HSE06 run on B2PN (P-4m2) finished: elastic tensor component C33 = 536.5 GPa, elastic tensor component C44 = 266.2 GPa, Poisson's ratio ν_H in the Hill approximation = 0.137, calculated Vickers hardness (empirical relation) = 34.97 GPa, longitudinal sound speed in the polycrystalline material = 13.07 km s⁻¹, S-wave velocity of the polycrystalline material = 8.478 km s⁻¹